Simulation summary

Compound; System; Method; Remark; Result
bare W(110) surface; "reaction Hf(OiPr)4 → Hf(OiPr)3* + OiPr* (Hf(OiPr)4 = tetraisopropoxohafnium) at a full inhibitor layer of butanethiol (bound by BuSH → C4H9S* + ½ H2; 6.1 per nm²), less one molecule per cell,, 1.48 nm² cell"; r²SCAN+rVV10; "not checked against measurements; from a constrained structure, not a true saddle; the reference layer relaxed to a lower form"; "ETS − E(separated reactants) 5.13 eV; activation barrier from the adsorbed state 5.88 eV; ΔETS, inhibited minus uninhibited surface, each at its best site 8.61 eV"
amorphous HfO₂ with 6.7 OH per 100 Å² of surface; "reaction Hf(NMe2)4 → HfC8H24N4(H)* (in which the surface's O-H bond parts, with what it took from the surface in brackets; Hf(NMe2)4 = tetrakis(dimethylamido)hafnium) at a full inhibitor layer of phenylphosphonic acid (bound by PhPO3H2 + OH* → PC6H5O3* + H* + H2O; 3.3 per nm²), less one molecule per cell,, 1.19 nm² cell"; optB88-vdW//r²SCAN+rVV10; "not checked against measurements; one patch of a glass that a learned potential made; the top may be a constrained point on the way into the layer"; ETS − E(separated reactants) -0.81 eV
clean TiN(100); "Mo(CO)6 adsorbed on a full inhibitor layer of hexafluoroacetylacetone (enol) (bound by Hhfac → C5HO2F6* + ½ H2; 2.8 per nm²), less one molecule per cell,, 1.78 nm² cell"; transition-state theory on optB88-vdW//r²SCAN+rVV10; "not checked against measurements; its electronic state is in doubt; with estimated vibrations"; "Arrhenius desorption activation energy of the intact molecule at 250 °C 0.64 eV; base-10 logarithm of the rate constant for desorption of the intact molecule in s⁻¹ at 150 °C 11.3; base-10 logarithm of the rate constant for desorption of the intact molecule in s⁻¹ at 250 °C 12.8"
clean NiAl(110); reaction Ru(EtCp)2 → Ru(EtCp)* + EtCp* (Ru(EtCp)2 = bis(ethylcyclopentadienyl)ruthenium), 0.92 nm² cell, gas at 10 Pa; transition-state theory on r²SCAN+rVV10; "this method missed its lab check on sticking probabilities; a lower path may exist; crowded by its periodic images; with estimated vibrations"; "log10 of the attempt frequency for reaction from the adsorbed state in s⁻¹ at 250 °C 12.7; log10(k/s⁻¹) from the adsorbed state at 250 °C -5.5"
amorphous SiO2 with 4.1 OH per nm²; "reaction C10H23OSi* + H* → C10H24OSi at a full inhibitor layer of (dimethylamino)dimethyl(octyl)silane (bound by SiMe2(nOct)(NMe2) + H* → SiC10H23* + C2H7N; 2.8 per nm²), 1.45 nm² cell"; rev-vdW-DF2//r²SCAN+rVV10; "r2SCAN+rVV10 missed its lab check on layers' densities and losses; a higher saddle may lie on the way; an unconfirmed saddle; one patch of a glass that a learned potential made; the slab has a lower form"; activation energy barrier 1.67 eV
bare Mo(110) surface; "reaction Ta(NtBu)(NMe2)3 → Ta(NtBu)(NMe2)2* + NMe2* (Ta(NtBu)(NMe2)3 = (tert-butylimido)tris(dimethylamido)tantalum) at a full inhibitor layer of butanethiol (bound by BuSH → C4H9S* + ½ H2; 5.9 per nm²), 1.54 nm² cell, gas at 10 Pa"; transition-state theory on rev-vdW-DF2//r²SCAN+rVV10; "not checked against measurements; from a constrained structure, not a true saddle; with estimated vibrations"; log10(k/s⁻¹) from the adsorbed state at 250 °C -69.9
disordered RuO2 layer on Ru(0001), with 3.8 OH per nm² (a model of ruthenium's native oxide), carrying the product of O-H* + RuO4 → O-RuO3(OH)*; H2 adsorbed, 1.57 nm² cell, gas at 10 Pa; transition-state theory on r²SCAN+rVV10; "not checked against measurements; one patch of a glass that a learned potential made; the reference surface relaxed to a lower form"; log10(equilibrium coverage) of the molecularly adsorbed species at 250 °C, as a fraction of sites and with reactions neglected -9.4
wz-CoO(0001) with 5.7 bridging OH nm⁻², as a model of the native oxide on cobalt; "tricarbonyl(trimethylenemethane)ruthenium adsorbed on a full inhibitor layer of 3-hexyne (bound by hexyne + H* → C6H11*; 2.8 per nm²), 1.40 nm² cell"; optB88-vdW//r²SCAN+rVV10; "not checked against measurements; this method nearly closes the oxide's gap"; non-dissociative adsorption energy (negative if bound) -0.51 eV
bare Cu(111) surface; "reaction C2F3O2* + H2O → CF3COOH + OH* at a full inhibitor layer of CF3COOH (bound by CF3COOH → C2O2F3* + ½ H2; 6.1 per nm²), 1.48 nm² cell"; r²SCAN+rVV10; this method missed its lab check on layers' densities and losses; "ETS − E(separated reactants) -0.18 eV; reaction energy from the separated reactants to the adsorbed products -0.52 eV; reaction energy from the separated reactants to the separated products 0.69 eV; ΔE_des (gaseous product) 1.20 eV"
Mo native oxide, modeled as a-MoO₃ with 4.1 OH/nm²; "reaction O-H* + MoCl5 → O-MoCl4* + HCl at a full inhibitor layer of acetic acid (bound by AcOH + OH* → C2H3O2* + H2O; 4.1 per nm²), less one molecule per cell,, 1.46 nm² cell, gas at 10 Pa"; transition-state theory on HSE06-D3(BJ)//r²SCAN+rVV10; "not checked against measurements; a structure isn't fully relaxed; from a constrained structure, not a true saddle; one patch of a glass that a learned potential made; the products lie above the transition state; the reference layer relaxed to a lower form; with estimated vibrations"; log10 of the reaction probability at 400 °C -1.2
NiSi(010) without adsorbates, in the Pnma convention that takes b as the shortest axis; reaction Hf(NEtMe)4 → HfC9H24N3* + C3H8N* (Hf(NEtMe)4 = tetrakis(ethylmethylamido)hafnium), 2.26 nm² cell; optB88-vdW//r²SCAN+rVV10; "r2SCAN+rVV10 missed its lab check on barriers; the slab has a lower form"; "activation barrier from the adsorbed state 0.11 eV; ETS − E(separated reactants) -2.40 eV"
Ge(100)-(2×1):H with one H per dimer atom; reaction Ge-H* + SnCl4 → Ge-SnCl3* + HCl, 1.28 nm² cell; rev-vdW-DF2//r²SCAN+rVV10; "r2SCAN+rVV10 missed its lab check on barriers; an approximate top, which may be no true saddle"; "activation barrier from the adsorbed state 0.94 eV; ETS − E(separated reactants) 0.57 eV"
amorphous Al₂O₃ bearing 7.2 fluorine atoms per square nanometer; "tetrakis(dimethylamido)hafnium adsorbed on a full inhibitor layer of aniline (bound by aniline → aniline*; 0.9 per nm²), 1.11 nm² cell"; transition-state theory on rev-vdW-DF2//r²SCAN+rVV10; "not checked against measurements; one patch of a glass that a learned potential made; the slab has a lower form; with estimated vibrations"; "Arrhenius desorption activation energy of the intact molecule at 250 °C 1.23 eV; base-10 logarithm of the rate constant for desorption of the intact molecule in s⁻¹ at 150 °C 7.0; base-10 logarithm of the rate constant for desorption of the intact molecule in s⁻¹ at 250 °C 9.9; base-10 logarithm of the rate constant for desorption of the intact molecule in s⁻¹ at 350 °C 11.8"
amorphous TiO₂ with 4.1 OH per 100 Å² of surface; reaction O-H* + Ru(dmpd)2 → O-Ru(dmpd)* + Hdmpd (Ru(dmpd)2 = bis(2,4-dimethylpentadienyl)ruthenium), 1.46 nm² cell, gas at 10 Pa; transition-state theory on optB88-vdW//r²SCAN+rVV10; "r2SCAN+rVV10 missed its lab check on sticking probabilities; an upper limit; one patch of a glass that a learned potential made"; "log10 of the net turnover frequency in s⁻¹ at 150 °C, neglecting competing reactions 2.2; log10 of the net turnover frequency in s⁻¹ at 250 °C, neglecting competing reactions 4.0; log10 of the net turnover frequency in s⁻¹ at 350 °C, neglecting competing reactions 4.0"
amorphous Ta₂O₅ with 4.7 OH per 100 Å² of surface; reaction O-H* + MoCp2H2 → O-MoH(C5H5)2* + H2 (MoCp2H2 = bis(cyclopentadienyl)dihydridomolybdenum), 1.27 nm² cell, gas at 10 Pa; transition-state theory on optB88-vdW//r²SCAN+rVV10; "r2SCAN+rVV10 missed its lab check on sticking probabilities; a lower path may exist; a structure isn't fully relaxed; one patch of a glass that a learned potential made; the slab has a lower form"; "Arrhenius activation energy referenced to the adsorbed state at 250 °C 1.30 eV; log10(k/s⁻¹) from the adsorbed state at 250 °C 0.4; log10 of the back-reaction rate constant in s⁻¹ at 250 °C -1.0; log10 of the reaction probability at 250 °C -4.5"
bare Ir(111) surface; "reaction Ru(EtCp)2 → Ru(EtCp)* + EtCp* (Ru(EtCp)2 = bis(ethylcyclopentadienyl)ruthenium) at a full inhibitor layer of (dimethylamino)trimethylsilane (bound by SiMe3(NMe2) → SiC5H14N* + ½ H2; 1.9 per nm²), 1.59 nm² cell, gas at 10 Pa"; transition-state theory on rev-vdW-DF2//r²SCAN+rVV10; "not checked against measurements; a higher saddle may lie on the way; from a constrained structure, not a true saddle; the inhibitors move aside, over an unknown barrier; the top may be a constrained point on the way into the layer; with estimated vibrations"; log10(k/s⁻¹) from the adsorbed state at 250 °C -12.5
bare Ru(0001); "reaction C6H18NSi2* + H2 → SiMe3(NHSiMe3) + H* at a full inhibitor layer of hexamethyldisilazane (bound by SiMe3(NHSiMe3) → Si2C6H18N* + ½ H2; 1.9 per nm²), 1.57 nm² cell"; rev-vdW-DF2//r²SCAN+rVV10; "r2SCAN+rVV10 missed its lab check on layers' densities and losses; a barrierless path may exist; a higher saddle may lie on the way"; "ETS − E(separated reactants) 0.20 eV; largest step barrier relative to a minimum on the path 1.20 eV"
bare Rh(111) surface; "reaction Ru(tmm)(CO)3 → C7H5O3Ru* + H* (by C-H scission; Ru(tmm)(CO)3 = tricarbonyl(trimethylenemethane)ruthenium) at a full inhibitor layer of (dimethylamino)trimethylsilane (bound by SiMe3(NMe2) → SiC5H14N* + ½ H2; 2.0 per nm²), less one molecule per cell,, 0.99 nm² cell, gas at 10 Pa"; transition-state theory on optB88-vdW//r²SCAN+rVV10; "not checked against measurements; assumes that the H is carried off; crowded by its periodic images; its electronic state is in doubt; r2SCAN+rVV10's magnetism here may be an artefact; with estimated vibrations"; "log10 of the net turnover frequency in s⁻¹ at 150 °C, neglecting competing reactions 4.2; log10 of the net turnover frequency in s⁻¹ at 250 °C, neglecting competing reactions 4.2; log10 of the net turnover frequency in s⁻¹ at 350 °C, neglecting competing reactions 4.1"
a-Si₃N₄ (F: 4.3 nm⁻², NH: 4.3 nm⁻²); reaction Ru(PhEt)(Et-chd) → Ru(PhEt)* + Et-chd (Ru(PhEt)(Et-chd) = (1-ethyl-1,4-cyclohexadiene)(ethylbenzene)ruthenium), 1.16 nm² cell; optB88-vdW//r²SCAN+rVV10; "r2SCAN+rVV10 missed its lab check on barriers; a higher saddle may lie on the way; a lower path may exist; an approximate top, which may be no true saddle; its edge-sharing tetrahedra may be unusually reactive; one patch of a glass that a learned potential made; the slab has a lower form"; ETS − E(separated reactants) 0.73 eV
bare Pt(111) surface; "reaction MoO2Cl2 → MoO2Cl* + Cl* at a full inhibitor layer of acetic acid (bound by AcOH → C2H3O2* + ½ H2; 7.2 per nm²), 1.67 nm² cell"; optB88-vdW//r²SCAN+rVV10; "not checked against measurements; an inhibitor lifts off the surface, over an unknown barrier; from a constrained structure, not a true saddle; includes a rearrangement of the surface; the inhibitors move aside, over an unknown barrier; the top may be a constrained point on the way into the layer"; "ETS − E(separated reactants) 0.70 eV; ΔETS, inhibited minus uninhibited surface, each at its best site 1.80 eV"
distorted cubic TaN(100), bare; "tetrakis(dimethylamido)hafnium adsorbed on a full inhibitor layer of (dimethylamino)trimethylsilane (bound by SiMe3(NMe2) → SiC5H14N* + ½ H2; 1.9 per nm²), 1.54 nm² cell"; r²SCAN+rVV10; "not checked against measurements; its electronic state is in doubt; the ideal slab's distortion is peculiar to this cell"; non-dissociative adsorption energy (negative if bound) -0.98 eV
Si(100)-(2×1) surface with one NH₂ and one H per dimer and all NH₂ groups aligned on one side of the row; reaction N-H* + MoO2Cl2 → N-MoO2Cl* + HCl, 1.18 nm² cell, gas at 10 Pa; transition-state theory on optB88-vdW//r²SCAN+rVV10; "r2SCAN+rVV10 missed its lab check on sticking probabilities; the adsorbed by-product has given its proton to another atom"; "log10 of the net turnover frequency in s⁻¹ at 150 °C, neglecting competing reactions 3.9; log10 of the net turnover frequency in s⁻¹ at 250 °C, neglecting competing reactions 3.6; log10 of the net turnover frequency in s⁻¹ at 350 °C, neglecting competing reactions 3.2; log10 of the net turnover frequency in s⁻¹ at 450 °C, neglecting competing reactions 2.7"
hydroxylated rutile-type SnO₂(110) with 4.7 μ1-OH and 4.7 μ2-OH per nm²; reaction Ru(tmm)(CO)3 → Ru(tmm)(CO)2* + CO (Ru(tmm)(CO)3 = tricarbonyl(trimethylenemethane)ruthenium), 1.29 nm² cell, gas at 10 Pa; transition-state theory on optB88-vdW//r²SCAN+rVV10; "not checked against measurements; sensitive to the slab's thickness; with estimated vibrations"; "Ea,des of the gaseous product at 250 °C (Arrhenius) 0.23 eV; log10 of the first-order rate constant for desorption of the gaseous product in s⁻¹ at 250 °C 11.0"
GaN(0001) with 3/4 ML OH and 1/4 ML H₂O on the top-layer Ga atoms; reaction MoF6 → MoF5* + F*, 1.05 nm² cell; r²SCAN+rVV10; "other bonds change too; the polar slab has an unscreened field; the saddle may be that of another motion; the slab has a lower form"; "Bader charge of the reacting H atom at the transition state 0.64 e; Bader charge of the reacting O atom at the transition state -1.22 e; Bader charge of the reacting Mo atom at the transition state 3.19 e"
amorphous WO₃ with 4.1 × 10¹⁴ OH/cm² (model of W native oxide); reaction Mo(MeCp)(CO)2(NO) → Mo(CO)2(NO)* + MeCp* (Mo(MeCp)(CO)2(NO) = dicarbonyl(methylcyclopentadienyl)(nitrosyl)molybdenum), 1.46 nm² cell; optB88-vdW//r²SCAN+rVV10; "not checked against measurements; one patch of a glass that a learned potential made"; reaction energy from the separated reactants to the adsorbed products 0.01 eV
Cu2O(100) with 5.6 bridging OH per nm² (a model of copper's native oxide), carrying the product of O-H* + CoCp2 → O-Co(C5H5)* + CpH; reaction Co(C5H5)* + H2 → CoH* + CpH, 1.43 nm² cell, gas at 10 Pa; transition-state theory on r²SCAN+rVV10; "not checked against measurements; its electronic state is in doubt; the precursor's own reaction is doubtful"; "Ea,des of the gaseous product at 250 °C (Arrhenius) 1.36 eV; log10 of the prefactor of desorption of the gaseous product in s⁻¹ at 250 °C 18.2; log10 of the first-order rate constant for desorption of the gaseous product in s⁻¹ at 250 °C 5.1"
hydroxyl-covered wurtzite ZnO(0001) (bridging OH coverage 5.6 nm⁻²); "reaction O-[C3H9Si]* + Hf(NMe2)4 → O-Hf(NMe2)3* + [C3H9Si]NMe2 (Hf(NMe2)4 = tetrakis(dimethylamido)hafnium) at a full inhibitor layer of (dimethylamino)trimethylsilane (bound by SiMe3(NMe2) + H* → SiC3H9* + C2H7N; 2.8 per nm²), 1.44 nm² cell, gas at 10 Pa"; transition-state theory on optB88-vdW//r²SCAN+rVV10; "not checked against measurements; a higher saddle may lie on the way; from a constrained structure, not a true saddle; the polar slab has an unscreened field; the separated products may be too high; with estimated vibrations"; "log10 of the net turnover frequency in s⁻¹ at 150 °C, neglecting competing reactions -37.6; log10 of the net turnover frequency in s⁻¹ at 250 °C, neglecting competing reactions -31.9; log10 of the net turnover frequency in s⁻¹ at 350 °C, neglecting competing reactions -27.9"
bare CoSi2(111), ending in a Si-Co-Si trilayer; "HfCl4 adsorbed on a full inhibitor layer of aniline (bound by aniline → C6H6N* + H*; 3.6 per nm²), less one molecule per cell,, 1.10 nm² cell, gas at 10 Pa"; transition-state theory on r²SCAN+rVV10; "not checked against measurements; with estimated vibrations"; log10(equilibrium coverage) of the molecularly adsorbed species at 250 °C, as a fraction of sites and with reactions neglected -1.3
hexagonal La₂O₃(0001) surface with a hydroxyl density of 10.0 OH/nm²; reaction Ru(dmbd)(CO)3 → Ru(dmbd)(CO)2* + CO (Ru(dmbd)(CO)3 = tricarbonyl(2,3-dimethylbutadiene)ruthenium), 1.20 nm² cell; r²SCAN+rVV10; "the slab has a lower form; the surface has many forms, and lower ones may exist"; "Bader charge of the reacting O atom at the transition state -1.25 e; Bader charge of the reacting Ru atom at the transition state 0.88 e; Bader charge of the reacting C atom at the transition state 1.07 e"
Si0.5Ge0.5(100)-(2×1), with one H on each dimer atom; reaction MoO2Cl2 → MoO2Cl* + Cl* (opening one of the surface's Si-Ge bonds), 1.22 nm² cell; HSE06-D3(BJ)//r²SCAN+rVV10; "not checked against measurements; one random arrangement of the alloy"; reaction energy from the separated reactants to the adsorbed products -0.46 eV